Simulation summary

| Formula | Symmetry | System | Functional | Remark | Highest Γ-point phonon frequency [cm^-1] |
|---|---|---|---|---|---|
| TeO3 | R-3c | at 5 GPa | PBE+D3(BJ) | without LO-TO splitting | 676 |